trigonal Cd6SSe2Te3 (P3m1) by PBEsol → enthalpy of formation -0.46 eV atom⁻¹
tetragonal LiSrZn (P4/nmm) by PBEsol → enthalpy of formation -0.08 eV atom⁻¹
tetragonal Au4BCu2Sc2 (I4/mmm) by r²SCAN+SOC → enthalpy of formation -0.30 eV atom⁻¹
orthorhombic InKSe4Zn2 (I222) by r2SCAN → enthalpy of formation -0.81 eV atom⁻¹
tetragonal AgGaGeSe4 (I-4) by HSE06 → enthalpy of formation -0.47 eV atom⁻¹
tetragonal Li2O4PTl (I-42m) by RPA@r²SCAN → enthalpy of formation -2.17 eV atom⁻¹
orthorhombic AlPt3Zn2 (Cmmm) by HSE06 → enthalpy of formation -0.87 eV atom⁻¹
TiCuIn (P63/mmc) by SCAN+rVV10 → enthalpy of formation -0.21 eV atom⁻¹